First-principles data

- freestanding anatase (I41/amd) TiO2 (001) slab with 6 cation layers, 2×2 cell, with 3 HCl taken up on each face per 57 Å² cell: PBEsol on r2SCAN+rVV10 geometries (remark: not checked against measurements; these methods wrongly put other TiO2 phases below rutile) total energy minus the energies of bulk rutile (P42/mnm) and isolated HCl at 0 K -61.3 meV per cation, energy of the parent bulk crystal relative to bulk rutile (P42/mnm) -63.4 meV per cation